Simulation summary

Ba3Y2MoO9 (space group P-3m1, #164) by hybrid DFT (HSE06) => theoretical smallest direct gap 3.374 eV
ordered Mg0.4Zn0.6Te (space group Imm2, #44) by GW (G0W0 from r²SCAN) => theoretical smallest direct gap 2.882 eV
Ag5F4I (space group I4/m, #87) by hybrid DFT (HSE06) => theoretical smallest direct gap 2.077 eV, median optical transition energy E_med 6.830 eV
calcium ferrite-type CaAl2O4, at 16 GPa by hybrid DFT (HSE06) => theoretical smallest direct gap 6.826 eV, hole effective mass mh* harmonically averaged over directions 1.267 m0
C6H7N3O3 (space group P21/c), +1.6% biaxial strain in the (001) plane by optB88-vdW => theoretical smallest direct gap 3.147 eV
Lu2SSe2 (space group Immm, #71), +1% uniaxial strain along [001] by DFT (PBEsol) => theoretical smallest direct gap 1.242 eV
C28H14O6 (space group P21/c), at 8 GPa by MVS => theoretical smallest direct gap 0.559 eV
CsHTe (space group P21/m), at 2 GPa by DFT (r2SCAN) => theoretical smallest direct gap 1.811 eV